According to DFT (r2SCAN), Fr₂PtH₂ in #139 has an electron band mass of 0.34 m_e.